First-principles data

We ran DFT-r2SCAN on intermetallic TiPtGa2 (Cmcm) and found that its electrons per atom (filled shells, Ga 4p) is 2.4 and its band centre from the Fermi level (filled shells, Ga 4p) is -3.98 eV. We ran r²SCAN+rVV10 on the potassium zinc tin selenide K2ZnSn2Se6 (P4/ncc) and found that its electrons per atom (filled shells, K 3p) is 6.0, its band centre from the valence band top (filled shells, K 3p) is -12.94 eV, its electrons per atom (filled shells, Zn 3d) is 10, its band centre from the valence band top (filled shells, Zn 3d) is -5.89 eV, its electrons per atom (filled shells, Sn 5s) is 1.3 and its band centre from the valence band top (filled shells, Sn 5s) is -7.62 eV. When V4InGeC2 (P-6m2) is calculated with DFT-r2SCAN, the electrons per atom (filled shells, V 3d) is 3.9, the band centre from the Fermi level (filled shells, V 3d) is -2.64 eV, the electrons per atom (filled shells, In 5s) is 1.1, the band centre from the Fermi level (filled shells, In 5s) is -6.19 eV, the electrons per atom (filled shells, In 5p) is 2.3 and the band centre from the Fermi level (filled shells, In 5p) is -3.71 eV. When intermetallic Sc2MgPt4Zn (R-3m) is calculated with DFT-r2SCAN, the electrons per atom (filled shells, Sc 3d) is 1.9, the band centre from the Fermi level (filled shells, Sc 3d) is -3.20 eV, the electrons per atom (filled shells, Pt 5d) is 9.2, the band centre from the Fermi level (filled shells, Pt 5d) is -3.56 eV, the electrons per atom (filled shells, Zn 3d) is 10 and the band centre from the Fermi level (filled shells, Zn 3d) is -7.40 eV.